HISS predicts that the (110) surface of Fe3Al2B2 (Cmmm) (5.7 Å film) has a net moment of 0.9 μB per atom.

r2SCAN+rVV10 predicts that a (100)-oriented Co1 Ge1 Ni1 surface (Pmc21) (9.4 Å thick layer) has a net moment of 0.5 μB per atom.

optB88-vdW gives a (010)-oriented Fe4 Ga1 Zn1 surface (C2/m) (8.1 Å thick layer) a net moment of 1.6 μB per atom.

HSE predicts that the (110) surface of Fe4CoPt2Ni (P4mm) (3.8 Å film) has a net moment of 2.1 μB per atom.